SiH3Cl adsorbed on Si-terminated NbSi2(10-12) precovered with 5.2 I per nm², 1.53 nm² cell
functional: rev-vdW-DF2
silicon–hydrogen bond length in the adsorbate: 1.49 Å
silicon–chlorine bond length in the adsorbate: 2.09 Å

SiH3Cl/IrSi(011) (b < a < c setting, Si-terminated) with 7.6 Si/nm² preadsorbed, cell cross-section 1.57 nm^2
functional: rev-vdW-DF2
silicon–hydrogen bond length in the adsorbate: 1.49 Å
silicon–chlorine bond length in the adsorbate: 2.08 Å

adsorbed SiHOCH(CH3)2 on Si–Ti-terminated C54-TiSi2(131) (lattice constants ordered a < b < c)
functional: rev-vdW-DF2
silicon–hydrogen bond length in the adsorbate: 1.51 Å

SiH3Cl on Si-terminated Mo3Si(110) with 8.9 Cl atoms per nm² preadsorbed, cell cross-section 1.35 nm^2
functional: rev-vdW-DF2
silicon–hydrogen bond length in the adsorbate: 1.49 Å
silicon–chlorine bond length in the adsorbate: 2.07 Å